crystal & case & theory & remark & result \\
\hline
4-layer GaSe stack in AbbA BccB CaaC BccB stacking order & stacking sequence read from the bottom up, capital letters denote anions & HSE06 on r²SCAN+rVV10 geometries & not checked against measurements & mean electrostatic potential at the atomic positions in layer 2 referenced to that in layer 1 (bottom layer counted first) -7.4 mV; mean electrostatic potential at the atomic positions in layer 3 referenced to that in layer 2 (bottom layer counted first) -15.8 mV; mean electrostatic potential at the atomic positions in layer 4 referenced to that in layer 3 (bottom layer counted first) 7.7 mV \\
3-layer stack of α-In2Se3-type In2S3 (fourfold side down) in AbBcA BcCaB CaAbC stacking & stacking sequence read from the bottom up, capital letters denote anions & r²SCAN+rVV10 & not checked against measurements; rough, as the gap is nearly or fully closed & mean electrostatic potential at the atomic positions in layer 2 referenced to that in layer 1 (bottom layer counted first) -979.0 mV; net electron transfer from layer 1 to the overlying layer 2 -15.27 ×10¹² cm⁻²; mean electrostatic potential at the atomic positions in layer 3 referenced to that in layer 2 (bottom layer counted first) -968.6 mV; net electron transfer from layer 2 to the overlying layer 3 -15.66 ×10¹² cm⁻² \\
6L MoS₂ with AbA-BcB-CaC-AbA-CaC-BcB stacking & stacking sequence read from the bottom up, capital letters denote anions & rev-vdW-DF2 & not checked against measurements & mean electrostatic potential at the atomic positions in layer 2 referenced to that in layer 1 (bottom layer counted first) -53.1 mV; mean electrostatic potential at the atomic positions in layer 3 referenced to that in layer 2 (bottom layer counted first) -63.3 mV; mean electrostatic potential at the atomic positions in layer 4 referenced to that in layer 3 (bottom layer counted first) -61.6 mV; mean electrostatic potential at the atomic positions in layer 5 referenced to that in layer 4 (bottom layer counted first) 61.5 mV; mean electrostatic potential at the atomic positions in layer 6 referenced to that in layer 5 (bottom layer counted first) 53.1 mV \\
5-layer MoSe₂ polytype stacked AbA CaC BcB CaC AbA (anion sites in capitals, lettered from the bottom) & stacking sequence read from the bottom up, capital letters denote anions & LDA & not checked against measurements & mean electrostatic potential at the atomic positions in layer 2 referenced to that in layer 1 (bottom layer counted first) 81.1 mV; mean electrostatic potential at the atomic positions in layer 3 referenced to that in layer 2 (bottom layer counted first) 65.4 mV; mean electrostatic potential at the atomic positions in layer 4 referenced to that in layer 3 (bottom layer counted first) -65.4 mV; mean electrostatic potential at the atomic positions in layer 5 referenced to that in layer 4 (bottom layer counted first) -81.1 mV \\
6-layer stack of BN in Ab Bc Ab Bc Ca Bc stacking & stacking sequence read from the bottom up, capital letters denote anions & r²SCAN+rVV10 & not checked against measurements & mean electrostatic potential at the atomic positions in layer 2 referenced to that in layer 1 (bottom layer counted first) 139.2 mV; net electron transfer from layer 1 to the overlying layer 2 -3.30 ×10¹² cm⁻²; mean electrostatic potential at the atomic positions in layer 3 referenced to that in layer 2 (bottom layer counted first) -114.5 mV; net electron transfer from layer 2 to the overlying layer 3 3.27 ×10¹² cm⁻²; mean electrostatic potential at the atomic positions in layer 4 referenced to that in layer 3 (bottom layer counted first) 121.5 mV; net electron transfer from layer 3 to the overlying layer 4 -3.28 ×10¹² cm⁻² \\
4-layer GaS stack with AbbA BccB AbbA BaaB stacking & stacking sequence read from the bottom up, capital letters denote anions & HSE06 on r²SCAN+rVV10 geometries & not checked against measurements & mean electrostatic potential at the atomic positions in layer 2 referenced to that in layer 1 (bottom layer counted first) 0.2 mV; mean electrostatic potential at the atomic positions in layer 3 referenced to that in layer 2 (bottom layer counted first) 7.6 mV; mean electrostatic potential at the atomic positions in layer 4 referenced to that in layer 3 (bottom layer counted first) -7.3 mV \\